Computed values

[a collision-limit estimate on ωB97M(2)//PBE0-D3(BJ)] gas-phase reaction HfCp2(NH2)2 → HfCp2(NH2) + NH2 (remark: not checked against measurements): upper-limit estimate of log10(k_∞ / s⁻¹) at T = 200 °C = -22.2, upper-limit estimate of log10(k_∞ / s⁻¹) at T = 300 °C = -15.3, upper-limit estimate of log10(k_∞ / s⁻¹) at T = 400 °C = -10.4